First-principles data

According to r2SCAN, PbBaGeO4 in P212121, orthorhombic has a volume of 17.5 Å³/atom.
At the r2SCAN+U level, Cu8Sr7NaO16 in I4/mmm, tetragonal shows a shear modulus of 67 GPa and a Young's modulus of 168 GPa.
At the r2SCAN level, the (103) surface of LaCuAl3 in I4mm shows a surface energy of 1.42 J/m2.
According to r2SCAN+rVV10, La5Sb4Br(011) surface in Immm, orthorhombic has a surface energy of 0.76 J/m2.